Simulation summary

CH₃C(CH)C(CH₂)CH₃(ads) on Ru(0001) by rev-vdW-DF2 -> shortest C-Ru distance (adsorbate C, surface Ru) 2.04 angstrom, shortest H-Ru distance (adsorbate H, surface Ru) 1.97 angstrom, maximum C-H bond length within the adsorbate 1.16 angstrom, maximum C–C bond distance in the adsorbate 1.51 angstrom